Calculated properties

| formula | case | theory | remark | result |
|---|---|---|---|---|
| reaction CH3NCH2(a) → CH3NCH(a) + H(a) on δ-Ni2Si(100), Ni termination, b < a < c axis convention | - | harmonic transition-state theory on RPBE//rev-vdW-DF2 | - | log10 of the forward rate constant in s⁻¹ (200 °C) 7.8; log10 of the forward rate constant in s⁻¹ (300 °C) 8.5; log10 of the forward rate constant in s⁻¹ (400 °C) 9.1; log10 of the backward rate constant in s⁻¹ (300 °C, per site at unit coverages) 9.0; log10 of the reaction probability per collision from the gas (300 °C) -1.5 |
| CH2CCCHCHC* → CHCCCHCHC* + H* on Rh(211) | - | harmonic transition-state theory on r2SCAN+rVV10//rev-vdW-DF2 | the same calculation in rev-vdW-DF2 missed its lab check on barriers; the slab's lower magnetic state isn't used | log10 of the forward rate constant in s⁻¹ (200 °C) 7.6; log10 of the forward rate constant in s⁻¹ (300 °C) 8.6; log10 of the forward rate constant in s⁻¹ (400 °C) 9.3; log10 of the backward rate constant in s⁻¹ (300 °C, per site at unit coverages) 6.1 |
| decomposition of surface-bound Ta(CH3)F4 to surface-bound TaF4 and CH3 on aluminum-terminated Al3Ta(110) | - | harmonic transition-state theory on r2SCAN+rVV10//rev-vdW-DF2 | the same calculation in rev-vdW-DF2 missed its lab check on barriers | log10 of the forward rate constant in s⁻¹ (200 °C) 8.6; log10 of the forward rate constant in s⁻¹ (300 °C) 9.3; log10 of the forward rate constant in s⁻¹ (400 °C) 9.8; log10 of the backward rate constant in s⁻¹ (300 °C, per site at unit coverages) 8.3 |
| CH2C* dissociation to CHC* + H* over the Ru/Si-terminated CsCl-type RuSi(110) slab | - | harmonic transition-state theory on r2SCAN+rVV10//rev-vdW-DF2 | the same calculation in rev-vdW-DF2 missed its lab check on barriers | log10 of the forward rate constant in s⁻¹ (200 °C) -0.5; log10 of the forward rate constant in s⁻¹ (300 °C) 2.0; log10 of the forward rate constant in s⁻¹ (400 °C) 3.7; log10 of the backward rate constant in s⁻¹ (300 °C, per site at unit coverages) 7.3 |
| formation of SiClI* and an adsorbed iodine atom from SiClI2* on silicon-terminated C49-type TiSi2(021) (Miller indices for a < c < b) | - | harmonic transition-state theory on optB88-vdW//rev-vdW-DF2 | the same calculation in rev-vdW-DF2 missed its lab check on barriers; the surface itself rearranges; an adsorbate has partly split; the barrier may be far too high, as the path may not begin at the reactant's lowest pose | log10 of the forward rate constant in s⁻¹ (200 °C) 8.7; log10 of the forward rate constant in s⁻¹ (300 °C) 9.4; log10 of the forward rate constant in s⁻¹ (400 °C) 10.0 |
| the reaction CH3* → CH2* + H* on Mo(110) precovered with 5.3 CH3 per nm² | 1.12 nm² cell | harmonic transition-state theory on optB88-vdW//rev-vdW-DF2 | the same calculation in rev-vdW-DF2 missed its lab check on clean surfaces' barriers | log10 of the forward rate constant in s⁻¹ (200 °C) 8.2; log10 of the forward rate constant in s⁻¹ (300 °C) 9.1; log10 of the forward rate constant in s⁻¹ (400 °C) 9.7 |
| reaction Ir(EtCp)(chd)* → Ir(cyclo[CH2CHCHCHCHCH])(EtCp)* + H* on Ir(111) precovered with 7.4 O per nm² | 1.61 nm² cell, chd: 1,3-cyclohexadiene | harmonic transition-state theory on optB88-vdW//rev-vdW-DF2 | the same calculation in rev-vdW-DF2 missed its lab check on clean surfaces' barriers; includes a transfer of charge that depends on the cell, and is probably overstated; an adsorbed state may be short-lived; may be too fast, as any rise to the separated fragments isn't counted | log10 of the forward rate constant in s⁻¹ (200 °C) 7.5; log10 of the forward rate constant in s⁻¹ (300 °C) 8.3; log10 of the forward rate constant in s⁻¹ (400 °C) 9.0 |
| CH3CH(CH)NC(CH3)NCH(CH)CH3* + O* → CH3CH(C)NC(CH3)NCH(CH)CH3* + OH* on Co(0001) | - | harmonic transition-state theory on optB88-vdW//rev-vdW-DF2 | the same calculation in rev-vdW-DF2 missed its lab check on barriers | log10 of the forward rate constant in s⁻¹ (200 °C, per site at unit coverages) -0.6; log10 of the forward rate constant in s⁻¹ (300 °C, per site at unit coverages) 1.8; log10 of the forward rate constant in s⁻¹ (400 °C, per site at unit coverages) 3.5; log10 of the backward rate constant in s⁻¹ (300 °C, per site at unit coverages) 3.5 |
| reaction AlH2(Cp)* → AlH(Cp)* + H* on Al-terminated γ-TiAl(110) | - | harmonic transition-state theory on RPBE//rev-vdW-DF2 | a bond is so stretched that an adsorbate may be little more than its pieces; the saddle has no imaginary mode on a rigid slab; the path may not begin at the reactant's pose | log10 of the forward rate constant in s⁻¹ (200 °C) 10.6; log10 of the forward rate constant in s⁻¹ (300 °C) 11.0; log10 of the forward rate constant in s⁻¹ (400 °C) 11.3 |
| reaction Ru(C6H6)* + O* → Ru* + cyclo[CH(O)CHCHCHCHCH]* on Ru(0001) | - | harmonic transition-state theory on r2SCAN+rVV10//rev-vdW-DF2 | the same calculation in rev-vdW-DF2 missed its lab check on barriers; the saddle is only one stage's, and another may be higher; the barrier may be too low, as DFT didn't follow the whole path; DFT didn't follow the whole path | log10 of the forward rate constant in s⁻¹ (200 °C, per site at unit coverages) -13.7; log10 of the forward rate constant in s⁻¹ (300 °C, per site at unit coverages) -9.4; log10 of the forward rate constant in s⁻¹ (400 °C, per site at unit coverages) -6.4; log10 of the backward rate constant in s⁻¹ (300 °C, per site at unit coverages) 0.6 |
| reaction Al(C2H5)(acac)* → Al(acac)* + C2H5* on Al-terminated RuAl(100) | acac: acetylacetonate | harmonic transition-state theory on RPBE//rev-vdW-DF2 | - | log10 of the forward rate constant in s⁻¹ (200 °C) -5.6; log10 of the forward rate constant in s⁻¹ (300 °C) -2.5; log10 of the forward rate constant in s⁻¹ (400 °C) -0.3; log10 of the backward rate constant in s⁻¹ (300 °C, per site at unit coverages) 2.8 |
| the reaction Ni(CH3N(CH3)CHCH(CH3)O)* → Ni* + CH3N(CH3)CHCH(CH3)O* on Si-terminated NiSi2(111) | - | harmonic transition-state theory on r2SCAN+rVV10//rev-vdW-DF2 | the same calculation in rev-vdW-DF2 missed its lab check on barriers | log10 of the forward rate constant in s⁻¹ (200 °C) 6.5; log10 of the forward rate constant in s⁻¹ (300 °C) 7.9; log10 of the forward rate constant in s⁻¹ (400 °C) 8.8; log10 of the backward rate constant in s⁻¹ (300 °C, per site at unit coverages) 9.5 |